WC predicts that CoPdAgIn (Pmmm, no. 47) (same cell size and shape as PtPdAgIn) has a magnetic moment per atom of 0.31 Bohr magnetons per atom.

In the lab, CoFe (CuZn type, Pm-3m) shows a saturation moment per atom of 2.35 μB (0 K, ordered state). GGA-PBEsol predicts that CoFe (R-3m) has a magnetic moment per atom of 2.22 Bohr magnetons per atom.